Calculated properties

Calculations on the dipolar dissociation (DD) channel e + RhHCl2 → Cl⁻ + [RhHCl]⁺ + e (gas phase, rearranged cation) with PBE0-D3(BJ)//ωB97X-D3(BJ) (remark: not checked against measurements; a ground state's spin is unsure) yield a thermochemical threshold at 0 K of 7.54 eV. Calculations on the H⁻ + SiH2(OSiH3)⁺ ion-pair channel of gas-phase (SiH3)2O under electron impact with r2SCAN-D4//ωB97X-D3(BJ) (remark: not checked against measurements) yield a thermochemical threshold at 0 K of 10.33 eV. Calculations on the gas-phase ion-pair formation e⁻ + ZrF4(CO) → ZrF4⁻ + CO⁺ + e⁻ with ωB97M-V//ωB97X-D3(BJ) (remark: not checked against measurements) yield a thermochemical threshold at 0 K of 13.93 eV. Calculations on the gas-phase dissociative ionization e⁻ + ZrCp → Zr + Cp⁺ + 2 e⁻ with B2GP-PLYP-D3(BJ)//ωB97X-D3(BJ) (remark: not checked against measurements; a ground state's spin is unsure; an atom's spin-orbit lowering may be too small) yield a thermochemical threshold at 0 K of 12.28 eV. Calculations on the gas-phase dissociative ionization e⁻ + CoCp(PH3) → Co(PH3) + Cp⁺ + 2 e⁻ with B2GP-PLYP-D3(BJ)//ωB97X-D3(BJ) (remark: not checked against measurements; a ground state's spin is unsure) yield a thermochemical threshold at 0 K of 12.26 eV. Calculations on the gas-phase dissociative ionization e⁻ + TaCl2Br → TaCl2⁺ + Br + 2 e⁻ with PBE0-D3(BJ)//ωB97X-D3(BJ) (remark: not checked against measurements; a ground state's spin is unsure) yield a thermochemical threshold at 0 K of 11.82 eV. Calculations on the gas-phase dissociative ionization e⁻ + Si(nPr)Cl → Si(nPr) + Cl⁺ + 2 e⁻ with CCSD(T)//ωB97X-D3(BJ) (remark: not checked against measurements) yield a thermochemical threshold at 0 K of 17.39 eV. Calculations on the gas-phase dissociative electron attachment e⁻ + HfI(NMe2)2 → HfI(NMe2)⁻ + NMe2 with B2GP-PLYP-D3(BJ)//ωB97X-D3(BJ) (remark: not checked against measurements) yield a thermochemical threshold at 0 K of 3.26 eV. Calculations on the gas-phase dissociative ionization e⁻ + Ti(C5Me5)(OMe)2 → Ti(C5Me5)(OMe) + OCH3⁺ (rearranged) + 2 e⁻ with ωB97M-V//ωB97X-D3(BJ) (remark: not checked against measurements) yield a thermochemical threshold at 0 K of 11.62 eV. With ωB97M-V//ωB97X-D3(BJ), we obtain for the gas-phase electron-impact dissociative ionization CrO2H2 + e⁻ → H⁺ + CrO2H + 2e⁻ (remark: not checked against measurements; unsure, as CCSD(T) disagrees; the double hybrid and the other functionals disagree) a thermochemical threshold at 0 K of 15.55 eV. With B2GP-PLYP-D3(BJ)//ωB97X-D3(BJ), we obtain for the gas-phase dissociative electron attachment e⁻ + S(OH)(OEt) → S(OEt)⁻ + OH (remark: not checked against measurements) a thermochemical threshold at 0 K of 1.42 eV. Calculations on gas-phase negative ion formation via e⁻ + HfF3(NH2) → HfF2(NH2) + F⁻ with r2SCAN-D4//ωB97X-D3(BJ) (remark: not checked against measurements) yield a thermochemical threshold at 0 K of 3.58 eV.